Relaxed structures from a DFT study of these cases:
- the reaction Zr(OiPr)* + F* + iPrOH(g) → Zr(OiPr)2* + HF(g) at a top Zr atom (originally bonded to 6 F; already out on the surface, 6.4 Å from its lattice site) on fluorinated monoclinic ZrO2(-111), with 18.0 F per nm²
- the reaction Zr(OiPr)2* + 2 F* → Zr vacancy + ZrF2(OiPr)2(g) at a top Zr atom (originally bonded to 6 F; already out on the surface, 6.4 Å from its lattice site) on fluorinated monoclinic ZrO2(-111), with 18.0 F per nm²
- the reaction Zr* + 4 F* → Zr vacancy + ZrF4(g) at a top Zr atom (originally bonded to 6 F; already out on the surface, 6.4 Å from its lattice site) on fluorinated monoclinic ZrO2(-111), with 18.0 F per nm²
- the reaction Zr* + 4 F* + 2 iPrOH(g) → Zr vacancy + ZrF2(OiPr)2(g) + 2 HF(g) at a top Zr atom (originally bonded to 6 F; already out on the surface, 6.4 Å from its lattice site) on fluorinated monoclinic ZrO2(-111), with 18.0 F per nm²
- a top Zr atom (originally bonded to 6 F; already out on the surface, 6.4 Å from its lattice site) carrying 1 OiPr (the surface has 1 F fewer) on fluorinated monoclinic ZrO2(-111), with 18.0 F per nm²
- a top Zr atom (originally bonded to 6 F; already out on the surface, 6.4 Å from its lattice site) carrying 2 OiPr (the surface has 2 F fewer) on fluorinated monoclinic ZrO2(-111), with 18.0 F per nm²

They can include metastable forms and reference structures, such as a clean host or a free molecule. Learned potentials proposed many of the starting structures, and made any amorphous part.

A slab (C6F46H14O50Zr36), relaxed in r2SCAN+rVV10 with the first 48 atoms held:
152
Lattice="11.9703 0 0 -4.9808 11.1149 0 0 0 30" pbc="T T F"
F 9.416 1.998 6.005
F 3.769 5.708 6.004
F -1.879 9.416 6
F 6.556 1.361 6.582
F 0.907 5.067 6.582
F 7.224 8.771 6.582
F 2.499 2.951 6.812
F 8.819 6.657 6.812
F 3.168 10.36 6.813
F -0.054 2.424 6.918
F 6.268 6.127 6.92
F 0.618 9.832 6.919
F 1.662 0.015 7.116
F 7.983 3.722 7.116
F 2.332 7.427 7.116
F 10.669 0.321 7.457
F 5.018 4.027 7.457
F -0.633 7.733 7.457
Zr 9.733 2.516 7.792
Zr 4.082 6.221 7.793
Zr -1.568 9.925 7.79
O 4.276 0.652 7.855
O -1.375 4.358 7.854
O 4.945 8.062 7.856
Zr 6.382 0.217 8.083
Zr 0.73 3.923 8.081
Zr 7.05 7.628 8.082
Zr 3.832 2.529 8.253
Zr -1.818 6.235 8.253
Zr 4.502 9.94 8.254
F 8.421 0.907 8.529
F 2.77 4.612 8.528
F -2.88 8.319 8.529
Zr 0.496 0.382 8.725
Zr 6.815 4.087 8.724
Zr 1.165 7.793 8.724
F 1.828 2.098 8.913
F 8.149 5.802 8.914
F 2.499 9.507 8.915
O 5.924 2.207 8.965
O 0.273 5.912 8.964
O 6.593 9.617 8.966
O -0.662 2.122 9.224
O 5.658 5.827 9.225
O 0.008 9.533 9.225
O 8.57 3.279 9.473
O 2.92 6.984 9.473
O -2.73 10.69 9.473
O 3.85 2.98 10.192
O -1.802 6.672 10.197
O 4.522 10.384 10.194
O 6.661 0.238 10.521
O 1.007 3.942 10.531
O 7.333 7.644 10.53
O 0.227 0.3 10.842
O 6.549 4.002 10.84
O 0.899 7.708 10.837
Zr 5.548 2.03 11.131
Zr -0.103 5.734 11.136
Zr 6.224 9.435 11.131
O 4.251 0.458 11.274
O -1.391 4.158 11.313
O 4.922 7.868 11.277
Zr 0.393 9.774 11.335
Zr -0.265 2.361 11.371
Zr 6.047 6.063 11.352
Zr 8.624 3.554 11.541
Zr 2.97 7.258 11.52
Zr -2.688 10.979 11.534
O 9.74 1.733 11.615
O 4.08 5.438 11.612
O -1.568 9.151 11.602
Zr 8.43 0.159 11.749
Zr 2.774 3.851 11.762
Zr -2.867 7.573 11.759
O 1.786 1.912 12.073
O 8.11 5.602 12.074
O 2.456 9.313 12.062
O 7.327 1.971 12.359
O 1.668 5.681 12.371
O -3.977 9.386 12.363
O 4.436 2.874 12.666
O -1.188 6.613 12.672
O 5.129 10.309 12.67
O 6.103 6.411 13.412
O 0.475 10.132 13.402
O -0.19 2.68 13.465
O 2.653 0.05 13.644
O 3.339 7.472 13.633
O 8.972 3.739 13.677
O 8.068 0.024 13.936
F 6.383 3.89 13.865
O -3.242 7.436 13.933
F 0.111 0.154 13.955
O 2.422 3.747 13.97
F 0.763 7.593 13.955
Zr 7.814 5.499 14.207
Zr 2.183 9.226 14.199
Zr 1.476 1.815 14.274
F 6.289 8.837 14.441
F 5.651 1.467 14.477
F -0.043 5.173 14.497
Zr 7.724 2.124 14.611
Zr 4.453 3.486 14.635
Zr 2.05 5.826 14.611
Zr -3.607 9.499 14.631
Zr 5.12 10.885 14.632
Zr -1.217 7.169 14.652
O 9.728 1.682 15.009
O 4.06 5.414 15.005
O -1.579 9.107 14.963
Zr -0.659 10.917 15.023
Zr 4.982 7.223 15.071
Zr -1.26 3.481 15.217
F 3.385 1.823 15.303
F -2.341 5.579 15.368
F 4.014 9.278 15.375
F 1.704 0.084 15.819
F 7.792 3.884 15.762
F 6.758 6.251 15.788
F 2.36 7.549 15.781
F 1.114 9.909 15.777
O 0.532 2.55 15.966
F 7.456 1.247 16.293
F 5.32 3.263 16.331
F 1.724 5.056 16.326
F -0.285 6.993 16.326
F -3.84 8.586 16.293
F 6.114 10.573 16.255
F 4.894 7.423 16.948
F -0.739 11.101 16.91
O 10.21 3.715 17.014
H 2.847 3.319 17.314
C 0.81 2.578 17.455
H 2.725 1.554 17.595
H 0.425 3.553 17.743
H 10.974 1.445 17.846
C 2.278 2.525 17.792
H 0.495 0.497 17.921
H 8.561 5.686 17.874
C 0.051 1.466 18.136
H 7.74 3.3 18.118
H -1.702 6.071 18.2
C 9.779 3.969 18.354
H 8.87 2.008 18.538
C 9.428 5.439 18.49
C 8.622 3.056 18.709
H 2.35 2.705 18.867
H -1.335 3.739 18.999
H 0.101 1.638 19.214
H 9.176 5.657 19.529
H 8.38 3.183 19.766

A slab (C6F46H14O50Zr36), relaxed in r2SCAN+rVV10 with the first 48 atoms held:
152
Lattice="11.9703 0 0 -4.9808 11.1149 0 0 0 30" pbc="T T F"
F 9.416 1.998 6.005
F 3.769 5.708 6.004
F -1.879 9.416 6
F 6.556 1.361 6.582
F 0.907 5.067 6.582
F 7.224 8.771 6.582
F 2.499 2.951 6.812
F 8.819 6.657 6.812
F 3.168 10.36 6.813
F -0.054 2.424 6.918
F 6.268 6.127 6.92
F 0.618 9.832 6.919
F 1.662 0.015 7.116
F 7.983 3.722 7.116
F 2.332 7.427 7.116
F 10.669 0.321 7.457
F 5.018 4.027 7.457
F -0.633 7.733 7.457
Zr 9.733 2.516 7.792
Zr 4.082 6.221 7.793
Zr -1.568 9.925 7.79
O 4.276 0.652 7.855
O -1.375 4.358 7.854
O 4.945 8.062 7.856
Zr 6.382 0.217 8.083
Zr 0.73 3.923 8.081
Zr 7.05 7.628 8.082
Zr 3.832 2.529 8.253
Zr -1.818 6.235 8.253
Zr 4.502 9.94 8.254
F 8.421 0.907 8.529
F 2.77 4.612 8.528
F -2.88 8.319 8.529
Zr 0.496 0.382 8.725
Zr 6.815 4.087 8.724
Zr 1.165 7.793 8.724
F 1.828 2.098 8.913
F 8.149 5.802 8.914
F 2.499 9.507 8.915
O 5.924 2.207 8.965
O 0.273 5.912 8.964
O 6.593 9.617 8.966
O -0.662 2.122 9.224
O 5.658 5.827 9.225
O 0.008 9.533 9.225
O 8.57 3.279 9.473
O 2.92 6.984 9.473
O -2.73 10.69 9.473
O 3.847 2.969 10.201
O -1.799 6.663 10.194
O 4.52 10.371 10.194
O 6.651 0.252 10.516
O 1.005 3.946 10.521
O 7.331 7.634 10.515
O 0.22 0.289 10.839
O 6.547 3.995 10.841
O 0.892 7.7 10.836
Zr 5.54 2.033 11.143
Zr -0.083 5.722 11.116
Zr 6.233 9.421 11.114
O 4.239 0.465 11.295
O -1.396 4.162 11.329
Zr 6.035 6.054 11.348
O 4.929 7.866 11.303
Zr 0.38 9.781 11.343
Zr -0.282 2.363 11.352
Zr 8.612 3.539 11.539
Zr 2.959 7.255 11.535
O 9.72 1.731 11.575
O 4.067 5.443 11.565
O -1.573 9.148 11.594
Zr -2.7 10.967 11.553
Zr 8.413 0.17 11.732
Zr -2.88 7.576 11.742
Zr 2.777 3.868 11.768
O 1.754 1.915 12.046
O 2.437 9.328 12.029
O 8.116 5.585 12.063
O 7.31 1.975 12.387
O 1.678 5.671 12.375
O -3.976 9.36 12.357
O -1.171 6.63 12.65
O 4.477 2.93 12.696
O 5.155 10.334 12.655
O 6.076 6.286 13.409
O 0.464 10.158 13.41
O -0.278 2.636 13.457
O 3.351 7.538 13.625
O 2.64 0.079 13.668
O 8.943 3.71 13.698
F 0.185 0.084 13.927
O 2.37 3.7 13.925
O -3.247 7.387 13.887
F 0.836 7.584 13.881
O 3.114 11.108 13.877
Zr 1.446 1.823 14.209
F 6.436 3.789 14.196
Zr 7.827 5.479 14.184
Zr 2.193 9.259 14.162
F -0.088 5.01 14.338
F 6.242 8.678 14.321
F 5.563 1.42 14.532
Zr -1.146 7.089 14.576
Zr 5.191 10.787 14.586
Zr 7.701 2.022 14.709
Zr 4.383 3.401 14.691
Zr 1.941 5.758 14.727
Zr -3.661 9.369 14.723
O 4.015 5.336 14.945
O -1.556 8.974 14.92
O 9.732 1.539 15.029
Zr 4.908 7.134 15.079
Zr -0.73 10.837 15.096
Zr -1.374 3.401 15.192
F 3.226 1.827 15.431
F -2.317 5.598 15.364
F 4.009 9.317 15.427
F 6.681 6.017 15.769
F 1.006 9.611 15.759
O 0.325 2.155 15.909
F 2.674 7.309 15.886
F 0.207 6.719 16.012
F 6.53 10.32 16.03
F -2.853 10.782 15.985
O 8.337 3.554 16.075
F 7.41 0.869 16.215
F 1.845 4.665 16.278
F 8.167 8.243 16.262
F 5.227 3.18 16.414
F 4.538 0.178 16.915
F -0.897 4.2 16.855
F 5.12 7.551 16.917
H 0.936 0.703 17.22
H 6.815 4.268 17.239
C 0.51 1.692 17.33
H 10.403 1.04 17.445
C 7.814 3.9 17.443
H 8.688 5.901 17.467
H 2.452 2.615 17.637
C 11.152 1.558 18.043
H 6.92 2.009 18.038
C 1.468 2.568 18.1
C 8.596 5.021 18.099
H 1.08 3.575 18.228
H 8.638 2.153 18.437
H 10.763 2.524 18.357
C 7.699 2.696 18.355
H 9.585 4.712 18.429
H 11.314 0.951 18.935
H 8.02 5.324 18.975
H 1.595 2.108 19.084
H 7.44 3.063 19.35

A slab (C6F46H14O50Zr36), relaxed in r2SCAN+rVV10 with the first 48 atoms held:
152
Lattice="11.9703 0 0 -4.9808 11.1149 0 0 0 30" pbc="T T F"
F 9.416 1.998 6.005
F 3.769 5.708 6.004
F -1.879 9.416 6
F 6.556 1.361 6.582
F 0.907 5.067 6.582
F 7.224 8.771 6.582
F 2.499 2.951 6.812
F 8.819 6.657 6.812
F 3.168 10.36 6.813
F -0.054 2.424 6.918
F 6.268 6.127 6.92
F 0.618 9.832 6.919
F 1.662 0.015 7.116
F 7.983 3.722 7.116
F 2.332 7.427 7.116
F 10.669 0.321 7.457
F 5.018 4.027 7.457
F -0.633 7.733 7.457
Zr 9.733 2.516 7.792
Zr 4.082 6.221 7.793
Zr -1.568 9.925 7.79
O 4.276 0.652 7.855
O -1.375 4.358 7.854
O 4.945 8.062 7.856
Zr 6.382 0.217 8.083
Zr 0.73 3.923 8.081
Zr 7.05 7.628 8.082
Zr 3.832 2.529 8.253
Zr -1.818 6.235 8.253
Zr 4.502 9.94 8.254
F 8.421 0.907 8.529
F 2.77 4.612 8.528
F -2.88 8.319 8.529
Zr 0.496 0.382 8.725
Zr 6.815 4.087 8.724
Zr 1.165 7.793 8.724
F 1.828 2.098 8.913
F 8.149 5.802 8.914
F 2.499 9.507 8.915
O 5.924 2.207 8.965
O 0.273 5.912 8.964
O 6.593 9.617 8.966
O -0.662 2.122 9.224
O 5.658 5.827 9.225
O 0.008 9.533 9.225
O 8.57 3.279 9.473
O 2.92 6.984 9.473
O -2.73 10.69 9.473
O 3.852 2.97 10.199
O -1.798 6.667 10.198
O 4.52 10.367 10.195
O 6.657 0.251 10.52
O 1.007 3.955 10.528
O 7.33 7.635 10.515
O 0.222 0.284 10.842
O 6.55 3.996 10.844
O 0.892 7.698 10.839
Zr 5.54 2.035 11.147
Zr -0.089 5.724 11.122
Zr 6.24 9.423 11.118
O 4.244 0.462 11.297
O -1.405 4.168 11.322
Zr 6.034 6.06 11.34
O 4.926 7.869 11.307
Zr 0.385 9.783 11.343
Zr -0.286 2.365 11.355
Zr 8.614 3.543 11.546
O 4.061 5.453 11.55
Zr 2.957 7.261 11.537
Zr -2.693 10.945 11.545
O 9.71 1.734 11.567
O -1.567 9.139 11.587
Zr 8.423 0.164 11.73
Zr 2.79 3.88 11.758
Zr -2.88 7.576 11.752
O 1.783 1.902 12.014
O 2.433 9.326 12.034
O 8.109 5.597 12.058
O 7.312 1.97 12.392
O 1.67 5.677 12.394
O -3.973 9.351 12.361
O 4.493 2.951 12.696
O -1.18 6.621 12.672
O 5.164 10.328 12.66
O -0.269 2.614 13.406
O 6.055 6.273 13.404
O 0.456 10.148 13.418
O 3.331 7.536 13.636
O 2.652 0.076 13.661
O 8.91 3.735 13.723
O 2.371 3.692 13.893
O -3.253 7.379 13.911
F 0.814 7.57 13.918
O 3.12 11.093 13.882
F 0.197 0.066 13.959
Zr 1.472 1.821 14.111
Zr 7.81 5.494 14.168
Zr 2.176 9.252 14.166
F 6.449 3.769 14.258
F -0.131 4.975 14.38
F 6.242 8.658 14.352
F 5.528 1.425 14.524
Zr -1.176 7.068 14.604
Zr 5.201 10.758 14.603
Zr 7.73 1.986 14.663
Zr 4.386 3.388 14.715
Zr 1.924 5.73 14.713
Zr -3.673 9.371 14.792
O 3.993 5.326 14.921
O 9.783 1.508 15.011
O -1.567 8.964 14.955
Zr 4.885 7.116 15.09
Zr -0.742 10.836 15.11
Zr -1.397 3.413 15.334
F 3.196 1.841 15.438
F 3.988 9.296 15.442
F -2.358 5.587 15.459
F 0.344 2.112 15.773
F 6.656 5.988 15.765
F 0.997 9.6 15.77
F 2.66 7.25 15.908
F 0.184 6.683 16.033
F -2.88 10.806 16.008
O 8.444 3.366 16.123
F 6.531 10.313 16.063
F 7.301 0.891 16.185
F 1.834 4.564 16.235
F 8.162 8.22 16.305
F 5.209 3.264 16.453
F 4.529 0.177 16.924
F 5.102 7.526 16.929
O -0.858 3.946 17.061
H 7.017 2.988 17.548
C 8.071 3.26 17.557
H 7.525 5.342 17.739
H 8.475 1.171 17.971
H 1.556 3.086 18.047
H 9.909 2.196 18.071
H 9.218 5.015 18.128
C 8.204 4.627 18.198
H 1.047 5.632 18.19
C 8.84 2.151 18.263
H 0.267 1.932 18.421
C -0.366 4.005 18.409
H -0.612 6.152 18.516
C 0.666 2.92 18.652
C 0.14 5.395 18.74
H -1.237 3.807 19.043
H 8.693 2.253 19.34
H 7.936 4.546 19.253
H 0.954 2.936 19.705
H 0.357 5.438 19.809

A slab (C6F46H14O50Zr36), relaxed in r2SCAN+rVV10 with the first 48 atoms held:
152
Lattice="11.9703 0 0 -4.9808 11.1149 0 0 0 30" pbc="T T F"
F 9.416 1.998 6.005
F 3.769 5.708 6.004
F -1.879 9.416 6
F 6.556 1.361 6.582
F 0.907 5.067 6.582
F 7.224 8.771 6.582
F 2.499 2.951 6.812
F 8.819 6.657 6.812
F 3.168 10.36 6.813
F -0.054 2.424 6.918
F 6.268 6.127 6.92
F 0.618 9.832 6.919
F 1.662 0.015 7.116
F 7.983 3.722 7.116
F 2.332 7.427 7.116
F 10.669 0.321 7.457
F 5.018 4.027 7.457
F -0.633 7.733 7.457
Zr 9.733 2.516 7.792
Zr 4.082 6.221 7.793
Zr -1.568 9.925 7.79
O 4.276 0.652 7.855
O -1.375 4.358 7.854
O 4.945 8.062 7.856
Zr 6.382 0.217 8.083
Zr 0.73 3.923 8.081
Zr 7.05 7.628 8.082
Zr 3.832 2.529 8.253
Zr -1.818 6.235 8.253
Zr 4.502 9.94 8.254
F 8.421 0.907 8.529
F 2.77 4.612 8.528
F -2.88 8.319 8.529
Zr 0.496 0.382 8.725
Zr 6.815 4.087 8.724
Zr 1.165 7.793 8.724
F 1.828 2.098 8.913
F 8.149 5.802 8.914
F 2.499 9.507 8.915
O 5.924 2.207 8.965
O 0.273 5.912 8.964
O 6.593 9.617 8.966
O -0.662 2.122 9.224
O 5.658 5.827 9.225
O 0.008 9.533 9.225
O 8.57 3.279 9.473
O 2.92 6.984 9.473
O -2.73 10.69 9.473
O 3.853 2.968 10.199
O -1.797 6.667 10.2
O 4.521 10.367 10.194
O 6.656 0.251 10.518
O 1.007 3.957 10.531
O 7.332 7.636 10.515
O 0.222 0.284 10.841
O 6.549 3.995 10.844
O 0.891 7.698 10.839
Zr 5.541 2.034 11.148
Zr -0.09 5.725 11.125
Zr 6.241 9.423 11.119
O 4.243 0.462 11.297
O -1.406 4.169 11.323
Zr 6.034 6.061 11.336
O 4.925 7.87 11.306
Zr 0.384 9.784 11.341
Zr -0.286 2.366 11.356
Zr 8.614 3.541 11.547
O 4.06 5.453 11.548
Zr 2.958 7.262 11.535
Zr -2.694 10.946 11.547
O 9.71 1.734 11.565
O -1.567 9.14 11.589
Zr 8.424 0.163 11.726
Zr 2.794 3.878 11.757
Zr -2.878 7.577 11.755
O 1.781 1.9 12.016
O 2.429 9.327 12.031
O 8.111 5.597 12.055
O 7.311 1.969 12.393
O 1.67 5.68 12.398
O -3.974 9.353 12.362
O 4.495 2.942 12.699
O -1.177 6.622 12.681
O 5.168 10.329 12.658
O -0.273 2.619 13.406
O 6.055 6.28 13.395
O 0.454 10.157 13.418
O 3.32 7.54 13.638
O 2.645 0.074 13.665
O 8.905 3.732 13.729
O 2.371 3.69 13.881
O -3.254 7.382 13.91
F 0.81 7.568 13.941
O 3.124 11.09 13.869
F 0.195 0.07 13.966
Zr 1.462 1.828 14.112
Zr 7.802 5.498 14.159
Zr 2.17 9.26 14.165
F 6.445 3.77 14.271
F -0.131 4.975 14.396
F 6.241 8.658 14.352
F 5.54 1.43 14.561
Zr -1.18 7.061 14.617
Zr 5.199 10.755 14.604
Zr 7.734 1.978 14.664
Zr 4.381 3.389 14.72
Zr 1.933 5.73 14.697
Zr -3.672 9.372 14.792
O 4.002 5.331 14.885
O 9.792 1.505 15.008
O -1.565 8.961 14.957
Zr 4.882 7.123 15.091
Zr -0.747 10.835 15.115
F 3.191 1.838 15.435
Zr -1.411 3.419 15.355
F 3.983 9.293 15.441
F -2.381 5.588 15.459
F 0.34 2.148 15.783
F 6.661 6.016 15.755
F 0.989 9.594 15.77
F 2.666 7.228 15.914
F -2.873 10.801 16.016
O 8.425 3.342 16.132
F 0.17 6.67 16.063
F 6.531 10.309 16.063
F 7.371 0.834 16.178
F 1.893 4.535 16.206
F 8.169 8.223 16.307
F 5.178 3.299 16.471
F 4.539 0.191 16.923
F 5.09 7.515 16.934
O -0.878 4.032 17.058
H 7 2.707 17.473
C 7.983 3.165 17.544
H 9.016 1.276 17.776
H 0.65 5.103 17.844
H 6.972 5.057 17.78
H 1.281 2.732 17.991
H 8.724 5.136 18.016
C -0.086 4.391 18.21
C 7.835 4.53 18.177
C 8.887 2.219 18.307
H 9.859 2.653 18.512
C 0.634 3.169 18.748
H -1.426 5.968 18.843
H -0.069 2.408 19.091
H 8.405 1.986 19.258
H 7.695 4.414 19.254
C -0.926 5.093 19.259
H 1.252 3.466 19.598
H -1.674 4.436 19.704
H -0.261 5.436 20.054

A slab (C6F46H14O50Zr36), relaxed in r2SCAN+rVV10 with the first 48 atoms held:
152
Lattice="11.9703 0 0 -4.9808 11.1149 0 0 0 30" pbc="T T F"
F 9.416 1.998 6.005
F 3.769 5.708 6.004
F -1.879 9.416 6
F 6.556 1.361 6.582
F 0.907 5.067 6.582
F 7.224 8.771 6.582
F 2.499 2.951 6.812
F 8.819 6.657 6.812
F 3.168 10.36 6.813
F -0.054 2.424 6.918
F 6.268 6.127 6.92
F 0.618 9.832 6.919
F 1.662 0.015 7.116
F 7.983 3.722 7.116
F 2.332 7.427 7.116
F 10.669 0.321 7.457
F 5.018 4.027 7.457
F -0.633 7.733 7.457
Zr 9.733 2.516 7.792
Zr 4.082 6.221 7.793
Zr -1.568 9.925 7.79
O 4.276 0.652 7.855
O -1.375 4.358 7.854
O 4.945 8.062 7.856
Zr 6.382 0.217 8.083
Zr 0.73 3.923 8.081
Zr 7.05 7.628 8.082
Zr 3.832 2.529 8.253
Zr -1.818 6.235 8.253
Zr 4.502 9.94 8.254
F 8.421 0.907 8.529
F 2.77 4.612 8.528
F -2.88 8.319 8.529
Zr 0.496 0.382 8.725
Zr 6.815 4.087 8.724
Zr 1.165 7.793 8.724
F 1.828 2.098 8.913
F 8.149 5.802 8.914
F 2.499 9.507 8.915
O 5.924 2.207 8.965
O 0.273 5.912 8.964
O 6.593 9.617 8.966
O -0.662 2.122 9.224
O 5.658 5.827 9.225
O 0.008 9.533 9.225
O 8.57 3.279 9.473
O 2.92 6.984 9.473
O -2.73 10.69 9.473
O 3.842 2.939 10.215
O -1.806 6.655 10.2
O 4.522 10.407 10.199
O 1.008 3.934 10.545
O 7.339 7.628 10.546
O 6.664 0.239 10.557
O 0.232 0.313 10.821
O 6.554 4.003 10.824
O 0.899 7.707 10.845
Zr 6.202 9.438 11.148
Zr 5.547 2.03 11.163
Zr -0.105 5.737 11.166
O 4.916 7.867 11.25
O 4.248 0.459 11.348
Zr -0.259 2.361 11.281
O -1.402 4.15 11.334
Zr 6.042 6.072 11.343
Zr 0.414 9.774 11.356
Zr 8.615 3.537 11.484
Zr 2.97 7.253 11.517
Zr -2.683 10.966 11.526
O 9.755 1.751 11.617
O 4.081 5.435 11.562
O -1.569 9.154 11.59
Zr 8.463 0.149 11.812
Zr 2.825 3.848 11.821
Zr -2.845 7.563 11.775
O 1.765 1.891 12.1
O 8.1 5.561 12.103
O 2.495 9.311 12.058
O -3.98 9.409 12.317
O 7.342 2.001 12.355
O 1.685 5.666 12.364
O 4.54 2.934 12.731
O -1.189 6.599 12.682
O 5.169 10.3 12.699
F -0.209 2.739 13.373
O 6.054 6.445 13.396
O 0.524 10.109 13.395
O 3.308 7.429 13.609
F 8.811 3.718 13.698
O -2.353 11.105 13.76
O -3.278 7.446 13.925
O 8.097 0.027 14
O 2.456 3.722 13.957
F 0.772 7.587 14.057
Zr 7.686 5.544 14.196
Zr 2.212 9.188 14.195
Zr 1.445 1.783 14.25
O 0.204 0.193 14.372
F 0.059 5.245 14.545
Zr -3.525 9.473 14.516
Zr 2.067 5.767 14.57
Zr 7.572 2.048 14.655
O 6.532 3.896 14.678
F 6.325 8.85 14.666
O 5.666 1.465 14.848
F 9.764 1.744 14.754
Zr 4.542 3.352 14.811
Zr -1.237 6.987 14.756
Zr 5.262 10.906 14.761
O -1.528 8.986 14.896
O 4.11 5.374 14.955
Zr -0.564 10.886 15.063
Zr 4.908 7.196 15.16
F 3.261 1.652 15.323
F 4.041 9.225 15.316
F 9.394 5.541 15.444
F 6.813 6.447 15.809
F 2.489 7.429 15.807
F 1.214 9.906 15.815
F 0.962 2.5 16.018
F 1.838 4.976 16.401
F -0.341 6.989 16.448
F -3.784 9.616 16.386
F 7.878 2.031 16.528
F 5.468 10.88 16.644
F 3.982 3.442 16.75
F -0.978 10.808 16.896
F 4.839 7.34 17.04
H -1.431 3.204 17.193
Zr 1.987 3.487 17.987
H -1.643 5.511 18.141
C -1.253 3.391 18.264
F 2.464 1.673 18.383
O 0.139 3.61 18.42
H 8.894 4.519 18.49
H 2.606 7.14 18.487
H 10.89 1.294 18.744
C -2.008 4.639 18.685
H 9.253 1.946 18.902
C 10.311 2.163 19.057
H 1.037 6.638 19.146
O 2.81 4.625 19.269
C 2.067 6.903 19.404
H -1.873 4.817 19.753
H 2.045 7.796 20.03
H 10.483 2.336 20.121
C 2.736 5.752 20.136
H 3.769 6.025 20.381
H 0.972 5.068 21.156
C 1.997 5.355 21.4
H 2.489 4.512 21.885
H 1.966 6.19 22.101

A slab (C6F46H14O50Zr36), relaxed in r2SCAN+rVV10 with the first 48 atoms held:
152
Lattice="11.9703 0 0 -4.9808 11.1149 0 0 0 30" pbc="T T F"
F 9.416 1.998 6.005
F 3.769 5.708 6.004
F -1.879 9.416 6
F 6.556 1.361 6.582
F 0.907 5.067 6.582
F 7.224 8.771 6.582
F 2.499 2.951 6.812
F 8.819 6.657 6.812
F 3.168 10.36 6.813
F -0.054 2.424 6.918
F 6.268 6.127 6.92
F 0.618 9.832 6.919
F 1.662 0.015 7.116
F 7.983 3.722 7.116
F 2.332 7.427 7.116
F 10.669 0.321 7.457
F 5.018 4.027 7.457
F -0.633 7.733 7.457
Zr 9.733 2.516 7.792
Zr 4.082 6.221 7.793
Zr -1.568 9.925 7.79
O 4.276 0.652 7.855
O -1.375 4.358 7.854
O 4.945 8.062 7.856
Zr 6.382 0.217 8.083
Zr 0.73 3.923 8.081
Zr 7.05 7.628 8.082
Zr 3.832 2.529 8.253
Zr -1.818 6.235 8.253
Zr 4.502 9.94 8.254
F 8.421 0.907 8.529
F 2.77 4.612 8.528
F -2.88 8.319 8.529
Zr 0.496 0.382 8.725
Zr 6.815 4.087 8.724
Zr 1.165 7.793 8.724
F 1.828 2.098 8.913
F 8.149 5.802 8.914
F 2.499 9.507 8.915
O 5.924 2.207 8.965
O 0.273 5.912 8.964
O 6.593 9.617 8.966
O -0.662 2.122 9.224
O 5.658 5.827 9.225
O 0.008 9.533 9.225
O 8.57 3.279 9.473
O 2.92 6.984 9.473
O -2.73 10.69 9.473
O 3.842 2.947 10.215
O -1.802 6.663 10.197
O 4.528 10.407 10.193
O 1.015 3.928 10.543
O 7.335 7.634 10.536
O 6.666 0.25 10.565
O 0.233 0.314 10.815
O 6.553 4.004 10.826
O 0.892 7.703 10.842
Zr 6.195 9.433 11.136
Zr 5.549 2.045 11.174
Zr -0.089 5.731 11.158
O 4.909 7.859 11.23
O 4.25 0.459 11.328
Zr -0.264 2.358 11.284
O -1.402 4.158 11.302
Zr 6.036 6.077 11.349
Zr 0.407 9.773 11.358
Zr 8.615 3.553 11.487
Zr 2.96 7.247 11.535
Zr -2.678 10.982 11.51
O 9.761 1.751 11.617
O 4.088 5.433 11.598
O -1.573 9.16 11.613
Zr 8.454 0.157 11.788
Zr 2.813 3.852 11.827
Zr -2.855 7.559 11.759
O 2.469 9.31 12.041
O 1.765 1.884 12.113
O 8.08 5.585 12.095
O -3.971 9.411 12.302
O 7.364 2.015 12.381
O 1.681 5.667 12.369
O 4.513 2.903 12.724
O -1.185 6.611 12.675
O 5.153 10.245 12.693
F -0.165 2.819 13.347
O 6.069 6.511 13.421
O 0.501 10.101 13.413
F 8.924 3.808 13.642
O 3.344 7.483 13.621
O 2.662 0.02 13.769
O 8.1 0.022 13.907
O -3.273 7.474 13.912
O 2.432 3.72 13.964
O 0.19 0.191 14.132
F 0.808 7.576 14.068
Zr 7.684 5.523 14.211
Zr 2.24 9.221 14.178
Zr 1.444 1.79 14.253
O 6.535 3.841 14.41
Zr -3.55 9.515 14.443
F -0.002 5.222 14.525
F 5.622 1.381 14.602
Zr 7.736 2.079 14.671
Zr 2.001 5.735 14.693
Zr -1.23 6.993 14.709
Zr 5.256 10.973 14.693
O 9.781 1.763 14.822
Zr 4.534 3.435 14.795
F 6.408 8.889 14.883
O 4.101 5.378 15.024
O -1.561 8.998 14.961
Zr 4.894 7.216 15.148
Zr -0.623 10.797 15.097
F 3.241 1.744 15.4
F 4.067 9.3 15.357
F 9.398 5.648 15.47
F 6.771 6.34 15.831
F 1.155 9.811 15.801
F 0.393 2.217 15.922
F 2.58 7.399 15.854
F 8.496 3.377 16.199
F -3.545 10.223 16.246
F 7.549 1.042 16.286
F 1.85 4.805 16.351
F -0.228 7.024 16.361
F 5.083 3.106 16.597
O 10.555 0.217 16.717
Zr 10.274 2.428 16.873
F 4.941 7.47 17.031
F -0.819 10.972 16.967
H 6.323 9.554 17.433
O -0.873 4.005 17.489
H 3.861 9.647 17.877
C 5.868 10.451 17.858
H 0.293 5.571 18.043
H 0.769 0.332 18.199
F 9.422 2.048 18.531
C -0.345 4.834 18.531
H -2.082 6.108 18.506
C 4.581 10.085 18.566
C 11.855 0.025 18.758
H 1.278 3.47 18.912
H 4.136 10.956 19.042
C -1.502 5.526 19.223
H 11.404 0.885 19.257
H 4.802 9.334 19.326
C 0.488 3.979 19.466
H 7.199 10.449 19.538
H 9.81 4.791 19.692
H -0.14 3.239 19.968
H -1.128 6.204 19.992
H 0.956 4.603 20.229
